mBEEF run on NbCr2Se6, free-standing 2D crystal finished: vacuum work function = 5.8 eV
SG4 run on ScHf4In5 (P4/mmm), neutral N interstitial (N_i), supercell size: 40 atoms, reference: pure elements (remark: doubtful: it includes the strain energy of another functional's geometry) finished: E_form = -1.4 eV
mBEEF run on Zr2Pt12CuAg (I4/mmm) (remark: doubtful: it includes the strain energy of another functional's geometry) finished: ΔEf = -0.6 eV per atom
HSE06 run on BeZnGe2As4 (I-42m), (100) surface, 11.1 Å film (remark: doubtful: it includes the strain energy of another functional's geometry) finished: E_surf = 1.0 J/m²
LDA run on Sc4Sb2AsTe (P2/m), W substituting for Sc (next to 2 As, 3 Sb and 1 Te), 1 in 16 finished: density of states within about 0.4 eV of the Fermi energy = 0.394 states/eV per atom
BEEF-vdW run on MgIr2In (P4/mmm) finished: density of states within about 0.4 eV of the Fermi energy = 0.352 states/eV per atom
revTPSS run on TaMo3CN3 (P3m1), Cl substituting for C (Cl_C), 1/4 substitution (remark: doubtful: it includes the strain energy of another functional's geometry) finished: substitution energy E_sub = 3.8 eV
r²SCAN run on half-Heusler YbNiSb, Cu substituting for Ni (Cu_Ni), 1/8 substitution (remark: doubtful) finished: substitution energy E_sub = -0.3 eV